Computed values

* CaAgF6 (C2/m): r2SCAN shifted to the HSE06 gap n (λ = 589 nm, E at 14° to a) 2.06, n (E ∥ b, λ = 589 nm) 2.64, refractive index n for 589 nm light polarised at 35° to the c axis 3.79
* CaCoOsO₆ (No. 149): r2SCAN+U shifted to the HSE06 gap ordinary index no at 589 nm (E ⊥ c) 2.98, nc(589 nm) 3.55
* Pb(SH)₂ (No. 6): r2SCAN shifted to the HSE06 gap refractive index n for 589 nm light polarised normal to (001) 2.50, n (E ∥ b, λ = 589 nm) 2.94, refractive index n along [100] at λ = 589 nm 3.05
* Na₃Ta₂NbN₆ (No. 12): r2SCAN shifted to the HSE06 gap refractive index n for 589 nm light polarised normal to (001) 2.50, n (E ∥ b, λ = 589 nm) 3.40, refractive index n along [100] at λ = 589 nm 3.40
* Li₅Ni₃Ti₂O₁₀ (No. 2): r2SCAN+U shifted to the HSE06 gap refractive index at 589 nm in a direction 34° from the b axis 2.19, refractive index n for 589 nm light polarised at 40° to the c axis 2.52, n (λ = 589 nm, E at 39° to a) 4.12
* AuScGeS3 (Cmcm): r2SCAN shifted to the HSE06 gap refractive index n along [100] at λ = 589 nm 4.35, n (E ∥ b, λ = 589 nm) 5.06, nc(589 nm) 4.32
* Ba₆Er₂Ga₄O₁₅ (No. 13): r2SCAN shifted to the HSE06 gap n (λ = 589 nm, E at 40° to a) 1.89, n (E ∥ b, λ = 589 nm) 1.89, refractive index n for 589 nm light polarised at 38° to the c axis 1.92
* KAgZrSe₃ (No. 63): r2SCAN+rVV10 shifted to the HSE06 gap refractive index n along [100] at λ = 589 nm 3.52, n (E ∥ b, λ = 589 nm) 2.84, nc(589 nm) 3.77
* SrNiF₅ (No. 14): r2SCAN+U shifted to the HSE06 gap refractive index n for 589 nm light polarised at 5° to the c axis 1.57, principal refractive index at 589 nm (axis close to the bc-plane normal) 1.69, n (E ∥ b, λ = 589 nm) 1.69
* tetragonal chalcocite (Cu₂S): r2SCAN shifted to the HSE06 gap ordinary index no at 589 nm (E ⊥ c) 3.81, nc(589 nm) 3.80
* BaAg₂SiTeS₃ (No. 8): r2SCAN+rVV10 shifted to the HSE06 gap n (λ = 589 nm, E at 14° to a) 2.55, n (E ∥ b, λ = 589 nm) 2.72, refractive index n for 589 nm light polarised at 52° to the c axis 2.79
* LaY3N4 (P2/c): r2SCAN shifted to the HSE06 gap n (λ = 589 nm, E at 40° to a) 2.82, n (E ∥ b, λ = 589 nm) 2.82, refractive index n for 589 nm light polarised at 20° to the c axis 2.88
* PbVO(PO₄) (No. 2): r2SCAN+U shifted to the HSE06 gap refractive index n for 589 nm light polarised almost normal to the a–b plane 1.97, refractive index at 589 nm in a direction 38° from the b axis 2.01, n (λ = 589 nm, E at 32° to a) 2.06
* C₁₂H₂₂O₆Zn (No. 2): r2SCAN+rVV10 shifted to the HSE06 gap refractive index at 589 nm in a direction 31° from the b axis 1.52, refractive index n for 589 nm light polarised at 12° to the c axis 1.66, n (λ = 589 nm, E at 41° to a) 1.82
* Ca2CuNSe (P4/mmm): r2SCAN shifted to the HSE06 gap ordinary index no at 589 nm (E ⊥ c) 2.68, nc(589 nm) 2.97
* InSnVF6 (P1): r2SCAN+U+rVV10 shifted to the HSE06 gap n (λ = 589 nm, E at 47° to a) 1.81, n (λ = 589 nm, E at 43° to a) 1.85, refractive index n for 589 nm light polarised at 23° to the c axis 1.90
* Na₂ZnB₂O₅ (No. 15): r2SCAN shifted to the HSE06 gap refractive index n for 589 nm light polarised at 42° to the c axis 1.52, n (λ = 589 nm, E at 35° to a) 1.57, n (E ∥ b, λ = 589 nm) 1.59
* Na₂TeCl₆ (No. 148): r2SCAN shifted to the HSE06 gap with spin–orbit coupling ordinary index no at 589 nm (E ⊥ c) 2.13, nc(589 nm) 2.11
* PbGd₂I₂ (No. 164): r2SCAN+rVV10 shifted to the HSE06 gap ordinary index no at 589 nm (E ⊥ c) 1.64, nc(589 nm) 3.12
* CsNa₂LiF₄ (No. 63): r2SCAN shifted to the HSE06 gap refractive index n along [100] at λ = 589 nm 1.45, n (E ∥ b, λ = 589 nm) 1.44, nc(589 nm) 1.43
* RbTcF₅ (No. 15): r2SCAN shifted to the HSE06 gap nc(589 nm) 1.54, refractive index n along [100] at λ = 589 nm 1.57, n (E ∥ b, λ = 589 nm) 1.57
* Ta₃O₆N (No. 8): r2SCAN shifted to the HSE06 gap n (E ∥ b, λ = 589 nm) 2.26, refractive index n for 589 nm light polarised at 46° to the c axis 2.26, n (λ = 589 nm, E at 16° to a) 2.29
* NaLiGe₂Cl₆ (No. 146): r2SCAN+rVV10 shifted to the HSE06 gap ordinary index no at 589 nm (E ⊥ c) 1.89, nc(589 nm) 1.86
* SbPO₄ (No. 11): r2SCAN+rVV10 shifted to the HSE06 gap refractive index n for 589 nm light polarised at 36° to the c axis 1.81, n (E ∥ b, λ = 589 nm) 1.93, n (λ = 589 nm, E at 41° to a) 1.93
* Sr₂YMoO₆ double perovskite: r2SCAN+U shifted to the HSE06 gap refractive index n for 589 nm light polarised almost normal to the a–b plane 1.43, n (E ∥ b, λ = 589 nm) 1.83, n (λ = 589 nm, E at 4° to a) 1.92
* KAs₄O₆Br (No. 191): r2SCAN+rVV10 shifted to the HSE06 gap ordinary index no at 589 nm (E ⊥ c) 2.06, nc(589 nm) 1.89
* C₁₃H₁₀BrN₃O₃ (No. 2): r2SCAN+rVV10 shifted to the HSE06 gap refractive index at 589 nm in a direction 47° from the b axis 1.65, refractive index n for 589 nm light polarised at 19° to the c axis 2.00, n (λ = 589 nm, E at 21° to a) 2.05
* Ca₂PbCdCl₈ (No. 10): r2SCAN shifted to the HSE06 gap with spin–orbit coupling n (λ = 589 nm, E at 42° to a) 1.84, refractive index n for 589 nm light polarised at 42° to the c axis 1.87, n (E ∥ b, λ = 589 nm) 1.91
* BaPdH₂Cl₈ (No. 2): r2SCAN+rVV10 shifted to the HSE06 gap refractive index n for 589 nm light polarised at 23° to the c axis 2.19, n (λ = 589 nm, E at 33° to a) 2.27, refractive index at 589 nm in a direction 25° from the b axis 2.33
* C₆H₄BrNO₂Pb (No. 15): r2SCAN+rVV10 shifted to the HSE06 gap refractive index n for 589 nm light polarised at 38° to the c axis 1.84, n (E ∥ b, λ = 589 nm) 2.03, n (λ = 589 nm, E at 35° to a) 2.05
* Sr₂PbS₃ (No. 71): r2SCAN+rVV10 shifted to the HSE06 gap refractive index n along [100] at λ = 589 nm 2.58, n (E ∥ b, λ = 589 nm) 2.99, nc(589 nm) 2.57
* C6H6NO5P (Fdd2): r2SCAN+rVV10 shifted to the HSE06 gap refractive index n along [100] at λ = 589 nm 1.69, n (E ∥ b, λ = 589 nm) 1.85, nc(589 nm) 1.73